DFT results

DFT-r2SCAN run on AlF4Rb (Amm2, orthorhombic) finished: static relative permittivity = 5.1
HSE06+D3 run on claudetite II (As2O3) finished: static relative permittivity = 7.0; vs expt.: As2O3 (senarmontite type, Fd-3m): static permittivity = 3.3
r2SCAN+rVV10 run on Mg9Se8I2 (P-4m2) finished: static relative permittivity = 6.3
r2SCAN+rVV10 run on LiS2Sb (C2/m, monoclinic) finished: static relative permittivity = 23.1
DFT-r2SCAN run on Na2O2 (P-62m, hexagonal) finished: static relative permittivity = 5.3
r2SCAN+rVV10 run on KNO2 (Cm, monoclinic) finished: static relative permittivity = 4.3; vs expt.: KNO2 (phase not stated): static permittivity = 25 (305 K)
DFT-HSE06 run on O2Te (P6_2, hexagonal) finished: static relative permittivity = 44.7; vs expt.: O2Te (P41212): static permittivity = 23.4 (single crystal, 298 K)
DFT-r2SCAN run on Ac7Cs4Na3O14 (R3m, rhombohedral) finished: static relative permittivity = 20.1